Computed values

r²SCAN ΔSCF gives an O atom (neighbours In at 2.09 Å (which has 4 O), In at 2.14 Å (5 O), In at 2.19 Å (5 O), In at 2.29 Å (6 O); 2.28 Å from the defect) at an O vacancy (charge +2; the missing O was bonded to 4 In; nearest metals In at 2.2 Å, In at 2.4 Å, In at 2.5 Å, In at 2.7 Å and In at 3.6 Å) in amorphous In-Ga-Zn oxide (In:Ga:Zn = 4:1:1) (remark: not checked against measurements; a learned potential made the glass; without the cell's charged background, about 0.2 eV higher per unit of positive charge) an O 1s XPS binding energy shift vs. the mean over O atoms in the defect-free film of 0.99 eV.
HSE06 hybrid DFT predicts that a Mn-for-Al substitution in α-Al2O3 in R-3c, No. 167 (charge +1, spin 3/2, about C3 symmetry, nucleus: Mn with 6 O at 1.87 to 1.92 Å, part of the defect and with the most spin) (remark: transition-metal guests' couplings missed their lab check; the orbital term is left out, and may be large) has an A_iso(⁵⁵Mn) of -122 MHz and a ⁵⁵Mn anisotropic hyperfine coupling b (A∥ = a + 2b) of 1.10 MHz.
r²SCAN on r²SCAN+rVV10 geometries predicts that an O atom (in C12H10Co2O6; bonded to C, and to Zr of the surface) of reacted dicobalt hexacarbonyl tert-butylacetylene (rearranged) on hydroxylated monoclinic ZrO2(-111), with 4.5 bridging OH per nm² (coverage 0.75 per nm²) (remark: other products may be lower) has an atoms-in-molecules (AIM) charge on O in the ground state of -1.22 e, an O Bader charge (core-hole state, incl. hole charge) of -0.76 e and a Bader electrons gained by the adsorbate upon core-hole creation (overestimates the charge transfer) of 0.17.
rev-vdW-DF2 predicts that the reaction Ir(CH2CHCH2)3* → Ir(CH2CHCH2)2* + CH2CHCH2* on Ir(111) precovered with 3.1 CH2CHCH2 per nm² (1.61 nm² cell) (remark: this method missed its lab check on clean surfaces' barriers; the clean surface's value is doubtful; it binds differently on the clean surface) has a ΔETS relative to the clean surface (gas-phase reference for both) of 0.79 eV.
PBEsol ΔSCF on r²SCAN+rVV10 geometries gives a C atom (in C2H6Al; bonded to 3 H and Al; C-Al 1.97 Å) of the adsorbed product of the step AlMe3 → AlMe2* + Me* on bare GaAs(110) (coverage 0.74 per nm²) (remark: its lab check passed, but had no case like this; the product may have lower forms) a C 1s binding energy (referenced to the vacuum level of the adsorbate-free surface, calibrated to one measured line) of 288.38 eV.
r²SCAN on HSE06 geometries predicts that the Fe–P complex (Fe_Ga–P_N) in wurtzite GaN in P63mc, No. 186 (charge +1, spin 2, about C3v symmetry, nucleus: Ga with 4 N at 1.94 to 1.96 Å, 3.24 Å from the atom with the most spin, mean of 6 alike) (remark: may be spin-contaminated; the isotropic part lacks core polarization; in a test radical the isotropic part was over 25% off the all-electron value) has a ⁶⁹Ga isotropic hyperfine coupling of 11.9 MHz and a b(⁶⁹Ga) (axial hf term, A∥ = a + 2b) of 1.58 MHz.
r2SCAN meta-GGA gives an O atom (of a hydroxyl; neighbours Ga at 1.88 Å (which has 4 O), Zn at 2.02 Å (4 O); H at 0.980 Å; 0.98 Å from the defect) at interstitial H (charge +1; as a hydroxyl; nearest metals Ga at 2.4 Å, Zn at 2.4 Å, Ga at 2.6 Å, Ga at 3.1 Å and Ga at 3.3 Å) in amorphous gallium-zinc oxide (2:1 Ga:Zn) (remark: not checked against measurements; a learned potential made the glass; without the cell's charged background, about 0.2 eV higher per unit of positive charge; with the core hole its sign may differ) an O 1s BE shift (initial state only) vs. mean O BE of the defect-free film of 0.95 eV and an initial-state O 1s core-level shift (CLS) from the same atom's binding energy in the pristine structure of 1.39 eV.
r²SCAN on r²SCAN+rVV10 geometries predicts that an I atom (bonded to In of the surface) of reacted SiH2I2 (split into H2ISi (on In and P) and I (on In)) on clean InP(110) (θ = 0.68 nm⁻²) (remark: other products may be lower) has an atoms-in-molecules (AIM) charge on I in the ground state of -0.49 e, an I Bader charge (core-hole state, incl. hole charge) of 0.14 e and a Bader electrons gained by the adsorbate upon core-hole creation (overestimates the charge transfer) of 0.34.